Calculated properties

When the (001) surface of HfTiN2 [Pmmn] (15.8 Å film) is calculated with DFT-LDA (remark: doubtful: it includes the strain energy of another functional's geometry), the surface energy is 3.05 J m⁻². When a Ga_Si center (site 1 of 4) in monoclinic Pt3Si4Ti [No. 6] (1 in 16) is calculated with GGA-PBE, the energy of substitution is 0.04 eV. We ran AM05 on C16 Al2Cu(100) surface (5.9 Å film) and found that its electronic density of states near the Fermi level (within about 0.2 eV) is 0.406 states/eV per atom. We ran PBE+rVV10L on bcc iron and found that its electronic density of states near the Fermi level (within about 0.2 eV) is 0.972 states/eV per atom, its avg. Fermi velocity vF is 3.956 10⁵ m/s, its spin polarization near EF is 46.56 % and its largest local spin magnetic moment μ_spin is 2.168 μ_B. As measured, it has an ordered moment of 2.22 μB (bcc, for Fe, polarised neutron diffraction). We ran GGA-PBE on trigonal C2SiTi(11-20) surface [No. 156] (4.9 Å film) (remark: doubtful: it includes the strain energy of another functional's geometry) and found that its surface energy is 2.03 J m⁻². When a sheet of monoclinic ordered WS1.5Se0.5 [No. 8] (3 layers) is calculated with PBE+D3(BJ) (remark: doubtful), the conduction-band effective mass is 0.54 mₑ. When a V_K⁰ center (5-fold site) in tetragonal H4K4NiPt [No. 123] (30-atom cell, from the pure elements) is calculated with GGA-PBEsol, the energy of formation is 1.00 eV. We ran MACE-MPA-0+D3(BJ) (machine-learned potential) on a sheet of tolbachite (CuCl2) [C2/m] (2 layers) and found that its cleaving energy is 0.19 J m⁻². When orthorhombic SeTeW [No. 58] is calculated with GLLB-SC, the conduction-band effective mass is 0.44 mₑ. We ran PET-OMAD-S (machine-learned potential) on rhombohedral Al4CuPt [No. 166] and found that its elastic tensor component C44 is 39.74 GPa, its ν_VRH is 0.321, its vL (polycrystal) is 5.167 km/s, its transverse sound velocity vt of the polycrystalline aggregate is 2.655 km/s and its Debye temperature from elastic constants is 348.4 K. We ran HSE06 hybrid DFT on orthorhombic Mg3SSeTe(100) surface [No. 44] (8.5 Å film) and found that its valence band maximum below the vacuum level is 6.14 eV. We ran GGA-PBE on monoclinic GeNiPdSi [No. 11] and found that its minimum interatomic distance is 2.356 Å. When orthorhombic AlCuNi(010) surface [No. 44] (9.8 Å film) is calculated with GGA-PBEsol (remark: doubtful: it includes the strain energy of another functional's geometry), the surface energy is 2.17 J m⁻². When a (11-20) film of CFO3RbSr (about 8 Å thick, with S for the outermost O) is calculated with GGA-PBEsol, the electron affinity is 2.12 eV. We ran HSE03 on monoclinic In2S2Se [No. 9] and found that its calculated maximum gap around the Fermi energy is 2.244 eV and its calculated occupied-unoccupied gap is 2.244 eV. When orthorhombic ordered W0.5Mo0.5Si2(010) surface [No. 65] (15.6 Å film) is calculated with RPBE, the electronic density of states near the Fermi level (within about 0.2 eV) is 0.285 states/eV per atom.